First-principles data

At the ωB97M-V//r2SCAN+rVV10 level, the reaction O-SiMe3* + NH3 → O-H* + SiMe3(NH2) (inhibitor's displacement; following O-H* + SiMe3(NMe2) → O-SiMe3* + HNMe2; the grafted Si is bonded to one O of the surface) on α-cristobalite SiO2(101) with 4.9 single silanols per nm² (1.63 nm² cell) (remark: not checked against measurements; a higher saddle may lie on the way) shows an activation barrier relative to the adsorbed state of 1.69 eV, an ETS relative to separated reactants of 1.04 eV, an energy barrier of the reverse surface reaction, from adsorbed products of 0.78 eV and an energetic span of the reaction path, desorption included (largest rise from any state to a later one) of 1.72 eV. At the rev-vdW-DF2 level, a cluster of 2 Mo atoms on the bare InP(110) surface (lowest-energy configuration found, surface reaction allowed) (remark: the same calculation in r2SCAN+rVV10 missed its lab check; an atom lies within the surface; it reacts with the surface, and a lower structure may well be missing) shows a binding energy per atom relative to isolated adatoms (positive = bound) of 0.65 eV, an E/atom above the bulk metal of 1.75 eV and an Eb = (E_slab + n E_atom − E_cluster/slab)/n of 5.01 eV. According to a collision-limit estimate on r2SCAN-D4//PBE0-D3(BJ) with Lindemann falloff, the gas-phase reaction EtCpH → cyclo[C(CH2)CH2CHCHCH] + CH3 (EtCpH: 1-ethylcyclopentadiene) (remark: not checked against measurements) has a log₁₀ kub (s⁻¹), upper bound at T = 300 °C and p(N₂) = 100 Pa of -3.8. According to r2SCAN+rVV10, a polar tetragonal (P4mm) PbTiO₃(001) slab between the (001) faces of two short-circuited platinum electrodes (17 cation planes thick, ending in PbO, at -2% biaxial strain, fcc Pt strained to fit the film, abrupt single-domain model, planes counted from the interface that the polarization points away from) (remark: not checked against measurements) has a layer-resolved density of states at EF for cation layer 1 of 0.16 per eV per cation, a layer-resolved density of states at EF for cation layer 2 of 0.032 per eV per cation, a layer-resolved density of states at EF for cation layer 3 of 0.0049 per eV per cation, a layer-resolved density of states at EF for cation layer 4 of 0.00089 per eV per cation, a layer-resolved density of states at EF for cation layer 5 of 0.00013 per eV per cation and a layer-resolved density of states at EF for cation layer 6 of 2.4e-05 per eV per cation. At the rev-vdW-DF2 level, CHCHN/NiSi₂(111) (Si-terminated) (remark: this method missed its lab check) shows a formation energy E_f with respect to gaseous CH₄, NH₃ and H₂ of 2.86 eV. At the LDA level, P42/nmc tetragonal HfO₂, Ba on 6.25% of cation sites, compensating O vacancies on 3.12% of O sites (on a (001) polar-phase template at 0% epitaxial strain, in its own energetically favored orientation, one Hf₃₀Ba₂O₆₂ quasirandom configuration) (remark: not checked against measurements; the tetragonal cell is distorted, and is tetragonal only on average) shows a calculated bandgap energy (counting any defect levels) of 4.11 eV. At the ωB97M-V/SMD//B3LYP-D4 level, water-induced Zr–O bond scission in aqueous Zr(OH)₃-OZr(OH)₃ (a molecular model of ZrO₂) (hydrolysis in pure water, 3 additional explicit water molecules) (remark: this method missed its lab check; includes the metal's uptake of water; the metal may hold too few waters; forms with a further bridge, which can be much lower, were left out) shows an electronic energy ΔE of the prereaction complex referenced to the free reactants of -128.3 kJ/mol, an electronic barrier to Zr–O bond scission measured from the separated reactants of -79.3 kJ/mol and an electronic energy of the post-reactive complex measured from the reactants at infinite separation of -79.7 kJ/mol. According to rev-vdW-DF2//r2SCAN+rVV10, the reaction N-H* + Ti(NMe2)4 → N-Ti(NMe2)3* + HNMe2 (Ti(NMe2)4 = tetrakis(dimethylamido)titanium) at a full inhibitor layer of acetylacetone (enol) (bound by Hacac + NH2* → C5H7O2* + NH3; 3.4 per nm²), less one molecule per cell, on amorphous Si3N4 with 4.3 NH2 and 4.3 NH per nm² (1.16 nm² cell) (remark: not checked against measurements; a higher saddle may lie on the way; from a constrained structure, not a true saddle; its edge-sharing tetrahedra may be unusually reactive; one patch of a glass that a learned potential made; the slab has a lower form) has an ETS relative to the separated reactants of 2.28 eV, an activation energy from the adsorbed state of 2.78 eV and an inhibitor-induced shift in transition-state energy (inhibited minus uninhibited surface, each at its best site) of 2.55 eV. According to PBEsol ΔSCF on r2SCAN geometries, an O atom (bonded to 4 Hf at 2.09 to 2.58 Å; 2.4 Å from the defect's centre; 4.0 Å into the amorphous HfO2 from the electrode's outer plane) at an O vacancy (4.5 Å into the amorphous HfO2 from the electrode's outer plane) in a stack of amorphous layers of HfO₂ and SiO₂ between TiN(001) contacts with 1.7 × 10¹⁴ cm⁻² of additional oxygen (remark: atoms' shifts narrowly missed their lab check; one small model of the interface; a lower structure may be missing) has an O 1s BE shift vs. the same atom without the defect of -0.05 eV, an O 1s ΔBE, initial-state part (with defect minus without, same atom) of 0.06 eV and a screening part of the defect-induced O 1s core-level shift (same atom, with vs. without the defect) of -0.11 eV. At the r2SCAN level, vacancy-assisted diffusion of substitutional oxygen on fluorine sites in fluorite calcium fluoride (path: the lowest for long-range travel, charge 0) (remark: not checked against measurements) shows a migration barrier at a hydrostatic volumetric strain of -1.5% of 1.019 eV, a migration barrier at a hydrostatic volumetric strain of +1.5% of 1.009 eV, an activation energy for migration in the most favorable orientation, (001) biaxial strain of -2% of 0.948 eV, an activation energy for migration in the most favorable orientation, (001) biaxial strain of +2% of 0.879 eV, a lowest migration barrier over all orientations with uniaxial stress along [110] giving -1% strain of 1.005 eV and a lowest migration barrier over all orientations with uniaxial stress along [110] giving +1% strain of 0.972 eV. At the B2GP-PLYP-D3(BJ)//ωB97X-D3(BJ) level, the gas-phase dissociative electron attachment e⁻ + MoCp2Cl2 → MoCpCl2⁻ + Cp (remark: not checked against measurements) shows a thermodynamic threshold energy at 0 K of 1.37 eV. At the rev-vdW-DF2 level, the band of the Ge-H stretch of GeH bonded to three Si (mixed with the Ge-H stretch of GeH bonded to Ge and two Si; one mode per cell) on (2×1)-reconstructed Si₀.₅Ge₀.₅(100) surface with each dimer atom capped by a single H (cell covering 1.2 square nanometres) (remark: one random arrangement of the alloy) shows a harmonic frequency ω of 1980 cm⁻¹. At the HSE06 level, As on Al's site in wurtzite AlN [P63mc] (charge -1, spin 1/2, about Cs symmetry, nucleus: Al with 4 N at 1.83 to 1.91 Å, 3.42 Å from the atom with the most spin, mean of 2 alike) (remark: this charge is never the stable one; the isotropic part lacks core polarization) shows a smallest-magnitude principal component of A(²⁷Al) of -7.97 MHz, an intermediate-magnitude principal component of A(²⁷Al) of -8.96 MHz and a largest-magnitude principal value of the ²⁷Al hyperfine tensor of -9.70 MHz. At the PBEsol on rescaled r2SCAN geometries level, a phosphorus interstitial (Pᵢ) in tungsten (W) [Im-3m] (PH₃ and H₂ partial pressures of 1 bar each, compound formation neglected) (remark: not checked against measurements) shows a log10 of the phosphorus solubility (atoms per host atom) at 100 °C of -72.8, a log10 of the phosphorus solubility (atoms per host atom) at 400 °C of -40.0 and a log10 of the phosphorus solubility (atoms per host atom) at 800 °C of -24.7. According to r2SCAN, a Zn atom (neighbours O at 1.94, 1.96 and 2.05 Å; nearest metal Zn at 2.81 Å; 1.9 Å from the defect) with the most spin in its sphere at an O vacancy holding one H (charge 0; as H on metal; the missing O was bonded to 1 In, 1 Ga and 2 Zn; nearest metals Zn at 1.7 Å, Zn at 1.9 Å, Ga at 2.2 Å, In at 2.3 Å and Zn at 2.8 Å) in a-InGaZnO (In:Ga:Zn = 1:3:6) (remark: not checked against measurements; a learned potential made the glass; it may ionize in a larger cell; the isotropic part lacks core polarization; this form is never the stable one in HSE06) has an A_iso(⁶⁷Zn) of 362 MHz, a principal ⁶⁷Zn hyperfine coupling constant of smallest magnitude of 353 MHz, a ⁶⁷Zn HFC tensor principal value of intermediate magnitude of 354 MHz and a principal value of A(⁶⁷Zn) with the largest magnitude of 379 MHz. According to scalar-relativistic PBE0, the isolated neutral Na–Zr diatomic system (lowest state found, referenced to the free atoms) (remark: not checked against measurements) has a pair interaction energy at an interatomic distance of 0.2 Å of 8350.0 eV, a pair interaction energy at an interatomic distance of 0.25 Å of 5203.4 eV, a pair interaction energy at an interatomic distance of 0.3 Å of 3393.0 eV, a pair interaction energy at an interatomic distance of 0.35 Å of 2315.3 eV, a pair interaction energy at an interatomic distance of 0.4 Å of 1648.4 eV and a pair interaction energy at an interatomic distance of 0.45 Å of 1214.1 eV.